DFT results

| crystal | space group | system | functional | remark | result |
|---|---|---|---|---|---|
| orthorhombic CTiZr | Imma | (011) facet | PBEsol | - | surface energy 2.36 J/m2 |
| tetragonal As4BeCdSi2 | I-4 | - | r2SCAN | - | lattice thermal conductivity in its best direction at 300 K by the Boltzmann equation in r2SCAN 17.90 W/(m K) |
| Na2HgPb | Cmcm | (021) surface | r²SCAN+rVV10 | - | surface energy 0.51 J/m2 |
| rhombohedral LaN3W | - | temperature: 300 | Boltzmann equation in the hybrid HSE06 | - | mean lattice thermal conductivity at 300 K by the Boltzmann equation in HSE06 7.37 W/(m K); lattice thermal conductivity in its worst direction at 300 K by the Boltzmann equation in HSE06 6.65 W/(m K); ratio of the best direction's lattice thermal conductivity to the worst's at 300 K by the Boltzmann equation in HSE06 1.16; mean width of the phonons, as a share of their frequency, at 300 K by the Boltzmann equation in HSE06 1.94 %; share of the lattice thermal conductivity that is tunnelling between modes at 300 K by the Boltzmann equation in HSE06 6.97 % |
| orthorhombic Ga3GeRhY | Cmcm | (100) facet | r2SCAN | - | surface energy 1.11 J/m2 |
| rhombohedral Ge5S6 | R-3m | - | r²SCAN+D4 | - | energy of formation -0.22 eV/atom |
| MgAg5Al2 | Immm | (105) surface | r2SCAN | perhaps lowered by a distortion | surface energy 0.71 J/m2 |
| orthorhombic AuBiTl2 | Cmcm | - | r²SCAN+rVV10 | - | calculated band gap 0.00 eV |
| orthorhombic SnTl3Zr12 | Pmmm | (001) facet | r2SCAN | - | surface energy 1.62 J/m2 |
| LaSiBO5 | P31 | - | HSE06, on the structure from r²SCANh | - | electronic permittivity in HSE06 3.14 |
| tetragonal Al2Cu4Pa | I4/mmm | - | r2SCAN | - | energy of formation -0.24 eV/atom |
| orthorhombic Ag2Mg5 | Ibam | - | r²SCAN, for the best-conducting or the mean polarisation | - | energy of the lowest plasmon for the best-conducting or the mean polarisation 9.54 eV |
| orthorhombic Ca3O7Sn2 | Cmc21 | - | Meep, on r²SCAN with the gap of HSE06 | - | wire-grid extinction ratio at 193 nm 9.4 dB; wire-grid transmittance at 193 nm 57 % |
| rhombohedral HgInPSe | R3m | - | r²SCAN+rVV10 | - | energy of formation -0.31 eV/atom |
| tetragonal CrFeO6Te | P42nm | start: r²SCAN | spin-polarised G₀W₀@r²SCAN (with r²SCAN+U's spin-orbit coupling added) | - | band gap by G0W0 from r2SCAN with spin-orbit coupling 2.22 eV; splitting of the conduction edge between the spins by G0W0 from r2SCAN with spin-orbit coupling 0.82 eV; margin from the conduction edge up to the lowest empty d level by G0W0 from r2SCAN with spin-orbit coupling 0.00 eV |
| GeMoO4 | I41md | - | r2SCAN | - | free path beyond which half of the heat is carried at 300 K by the Boltzmann equation in r2SCAN 57.4 nm; share of the heat-carrying phonons' scattering that is by four-phonon collisions at 300 K by the Boltzmann equation in r2SCAN 2.8 % |
| orthorhombic AsCuK2 | Cmcm | - | r²SCAN+rVV10 | - | net moment 0.00 μB/atom |
| rhombohedral Al2Te6Zn3 | R3 | (02-21) facet | r²SCAN+rVV10 | - | surface energy 0.54 J/m2 |
| HfAu | Pm-3m | (211) surface | PBEsol | perhaps lowered by a distortion | surface energy 1.62 J/m2 |
| monoclinic C2N2S2Sr | C2/c | - | PBEsol | - | shear modulus 14 GPa; Young's modulus 37 GPa |
| orthorhombic FeNdO3 | Pnma | (120) facet | r²SCAN+U | - | surface energy 1.46 J/m2 |
| orthorhombic Co5Sc6 | Immm | (100) facet | r2SCAN | - | surface energy 1.75 J/m2 |
| Ni3In2S2 | R-3m | - | r2SCAN | - | product of λ and the phonons' mean square energy 142.5 meV²; logarithmic mean energy of the phonons that couple in r2SCAN, with any correction for spin-orbit coupling 17.0 meV |
| cubic Se2Ti | Fd-3m | - | r²SCAN+rVV10, with independent particles | - | film's extinction coefficient k at 365 nm 1.75; film's refractive index n at 365 nm 3.22 |